Simulation summary

the reaction CH2NH2* → CH2* + NH2* on Mo(321); r²SCAN+rVV10//rev-vdW-DF2 (remark: the same calculation in rev-vdW-DF2 missed its lab check); activation barrier from the adsorbed reactant 0.76 eV
I atom transfer from adsorbed SiBr$_{2}$I to the Si-terminated C54-TiSi$_{2}$(111) surface, leaving SiBr$_{2}$*; RPBE//rev-vdW-DF2; activation barrier from the adsorbed reactant 0.03 eV
reaction Sc(Me-amd)(Cp)* → Sc(Me-amd)* + (Cp)* on Al/Sc-terminated Al3Sc(111), Me-amd: N,N'-dimethylacetamidinate; optB88-vdW//rev-vdW-DF2 (remark: the same calculation in rev-vdW-DF2 missed its lab check; DFT didn't follow the whole path); activation barrier from the adsorbed reactant 1.50 eV
bond scission of adsorbed NH$_{2}$ that gives NH* and H* on rhodium (111); RPBE//rev-vdW-DF2; activation barrier from the adsorbed reactant 1.01 eV
CH$_{2}$OH(ads) → CHOH(ads) + H(ads) on Si-terminated NiSi$_{2}$(111); optB88-vdW//rev-vdW-DF2 (remark: the same calculation in rev-vdW-DF2 missed its lab check); activation barrier from the adsorbed reactant 1.46 eV
the reaction Ru(CF3C(O)CC(CF3)O)* → Ru* + CF3C(O)CC(CF3)O* on Ru(0001); optB88-vdW//rev-vdW-DF2 (remark: the same calculation in rev-vdW-DF2 missed its lab check; the saddle has no imaginary mode on a rigid slab); activation barrier from the adsorbed reactant 0.54 eV
H loss from cyclo[C(CCH)CCHCHCH]* to the surface, giving cyclo[C(CCH)CCCHCH]* + H*, on Ir(211); RPBE//rev-vdW-DF2; activation barrier from the adsorbed reactant 0.86 eV
SiClN(C(CH$_{3}$)(NCH$_{3}$))(CH$_{3}$)* → Me-amd* + SiCl* on the Si-terminated CoSi$_{2}$(111) surface, Me-amd: N,N'-dimethylacetamidinate; optB88-vdW//rev-vdW-DF2 (remark: the same calculation in rev-vdW-DF2 missed its lab check); activation barrier from the adsorbed reactant 1.18 eV
dissociation of Ni(CH$_{3}$N(CH$_{3}$)CH$_{2}$CHN(CH$_{3}$)CH$_{3}$)Cl$_{2}$* into NiCl$_{2}$* and CH$_{3}$N(CH$_{3}$)CH$_{2}$CHN(CH$_{3}$)CH$_{3}$* on Al/Ni-terminated NiAl(110); optB88-vdW//rev-vdW-DF2 (remark: the same calculation in rev-vdW-DF2 missed its lab check; the barrier may be far too high, as the path may not begin at the reactant's lowest pose); activation barrier from the adsorbed reactant 1.21 eV
the reaction CHOH* → HCO* + H* on N/Ti-terminated TiN(100); RPBE//rev-vdW-DF2; activation barrier from the adsorbed reactant 0.56 eV
reaction tmeda* → CH3N(CH2)CH2CH2N(CH3)CH3* + H* on Co/Si-terminated CoSi(100), tmeda: tetramethylethylenediamine; optB88-vdW//rev-vdW-DF2 (remark: the same calculation in rev-vdW-DF2 missed its lab check); activation barrier from the adsorbed reactant 0.88 eV; energy of the transition state relative to the gas-phase reactant -1.23 eV
Al(C$_{2}$H$_{5}$)I$_{2}$* -> Al(C$_{2}$H$_{5}$)I* + I* on γ-TiAl(110) with Al termination; rev-vdW-DF2 (remark: this method missed its lab check); activation barrier from the adsorbed reactant 0.02 eV; energy of the transition state relative to the gas-phase reactant -1.95 eV
decomposition of adsorbed CH$_{3}$CHCHC to adsorbed CH$_{3}$CCHC and adsorbed H on silicon-terminated HfSi(210) (indexed with b < c < a); optB88-vdW//rev-vdW-DF2 (remark: the same calculation in rev-vdW-DF2 missed its lab check); activation barrier from the adsorbed reactant 1.16 eV
reaction Al(Me-amd)Cl2* → Al(Me-amd)Cl* + Cl* on Al-terminated RuAl(100), Me-amd: N,N'-dimethylacetamidinate; optB88-vdW//rev-vdW-DF2 (remark: the same calculation in rev-vdW-DF2 missed its lab check); activation barrier from the adsorbed reactant 0.46 eV; energy of the transition state relative to the gas-phase reactant -1.99 eV
the reaction CH3C(CH2)CH3* → CH3C(CH2)CH2* + H* on W(110); rev-vdW-DF2 (remark: this method missed its lab check); activation barrier from the adsorbed reactant 0.51 eV; energy of the transition state relative to the gas-phase reactant -1.19 eV
the reaction CHC* → C2* + H* on Si-terminated Mo5Si3(110); RPBE//rev-vdW-DF2 (remark: the barrier may be far too high, as the path may not begin at the reactant's lowest pose); activation barrier from the adsorbed reactant 1.75 eV